| compound | system | method | magnetic moment within the O's atomic spheres (at 5.37 fs) [μB] | magnetic moment within the O's atomic spheres (at 11.05 fs) [μB] | magnetic moment within the O's atomic spheres (at 16.34 fs) [μB] | magnetic moment within the O's atomic spheres (at 24.33 fs) [μB] | magnetic moment within the O's atomic spheres (at 35.29 fs) [μB] | magnetic moment within the O's atomic spheres (at 49.17 fs) [μB] |
|---|---|---|---|---|---|---|---|---|
| fluorinated bixbyite In2O3(111), with 10.1 F per nm² | recoil ejection of O from the surface, kick along the outward normal to the O atom, which has 4 O-In bonds to the surface and lies 2.36 Å below the highest atom, 1.78 nm² cell at 0 K, one trajectory after a recoil of 8.522 eV | r2SCAN molecular dynamics | 0.00 | 0.00 | 0.00 | 0.45 | 1.22 | 1.38 |